Calculated properties

1. hexagonal tungsten bronze FeF₃: r2SCAN+U shifted to the HSE06 gap refractive index at long wavelengths 1.51, electronic permittivity 2.28, refractive index at 589 nm 1.53, birefringence at long wavelengths 0.015, birefringence at 589 nm 0.017, Abbe number 31 [experimental value: FeF3 (rhombohedral, R-3c): refractive index 1.54 (single crystal, at 525 nm)]
2. Sr₂SiSe₄ [Pnma]: r2SCAN+rVV10 shifted to the HSE06 gap refractive index at long wavelengths 2.14, electronic permittivity 4.57, refractive index at 589 nm 2.23, birefringence at long wavelengths 0.027, birefringence at 589 nm 0.033, Abbe number 17
3. YbAcON [Pca21]: r2SCAN shifted to the HSE06 gap refractive index at long wavelengths 3.09, electronic permittivity 9.56, refractive index at 589 nm 2.19, birefringence at long wavelengths 0.152, birefringence at 589 nm 0.262, onset of direct absorption at 1 per μm 0.87 eV
4. La₃O₃S [R-3]: r2SCAN shifted to the HSE06 gap refractive index at long wavelengths 2.58, electronic permittivity 6.64, refractive index at 589 nm 2.11, birefringence at long wavelengths 0.069, birefringence at 589 nm 0.354, onset of direct absorption at 1 per μm 1.07 eV
5. Na₂CuF₆ [P2₁/c]: r2SCAN shifted to the HSE06 gap refractive index at long wavelengths 1.72, electronic permittivity 2.95, refractive index at 589 nm 1.85, birefringence at long wavelengths 0.125, birefringence at 589 nm 0.164, onset of direct absorption at 1 per μm 2.25 eV
6. CuGaTeSe [Cc]: r2SCAN+rVV10 shifted to the HSE06 gap refractive index at long wavelengths 3.05, electronic permittivity 9.30, refractive index at 589 nm 3.63, birefringence at long wavelengths 0.049, birefringence at 589 nm 0.172, onset of direct absorption at 1 per μm 1.47 eV
7. CaCO3 [P321]: r2SCAN shifted to the HSE06 gap refractive index at long wavelengths 1.61, electronic permittivity 2.60, refractive index at 589 nm 1.62, birefringence at long wavelengths 0.155, birefringence at 589 nm 0.163, Abbe number 67 [experimental value: CaCO3 (calcite): refractive index 1.658 (at 589 nm, one index of a birefringent crystal); CaCO3 (calcite, R-3c): electronic permittivity 2.683 (in the basal plane, extrapolated from visible refractive index, refractive index dispersion), size of the birefringence 0.172 (optically negative)]
8. Bi4Si3O12 [I-43d]: r2SCAN shifted to the HSE06 gap refractive index at long wavelengths 1.96, electronic permittivity 3.84, refractive index at 589 nm 2.00, Abbe number 33, onset of direct absorption at 1 per μm 5.40 eV, calculated onset above band gap 0.07 eV [experimental value: refractive index 2.05 (eulytine, at 589 nm)]
9. CaCuScTe₃ [Cmcm]: r2SCAN+rVV10 shifted to the HSE06 gap refractive index at long wavelengths 3.16, electronic permittivity 10.0, refractive index at 589 nm 4.02, birefringence at long wavelengths 0.134, birefringence at 589 nm 0.616, onset of direct absorption at 1 per μm 1.17 eV
10. Bi2GaAlO6 [P21/c]: r2SCAN shifted to the HSE06 gap refractive index at long wavelengths 2.40, electronic permittivity 5.77, refractive index at 589 nm 2.50, birefringence at long wavelengths 0.035, birefringence at 589 nm 0.040, Abbe number 20
11. CrF₅ [P2₁]: r2SCAN+U+rVV10 shifted to the HSE06 gap refractive index at long wavelengths 1.78, electronic permittivity 3.15, refractive index at 589 nm 1.83, birefringence at long wavelengths 0.140, birefringence at 589 nm 0.159, Abbe number 18
12. CsFeF₄ [P4/nmm]: r2SCAN+U shifted to the HSE06 gap refractive index at long wavelengths 1.56, electronic permittivity 2.44, refractive index at 589 nm 1.58, birefringence at long wavelengths 0.027, birefringence at 589 nm 0.030, Abbe number 44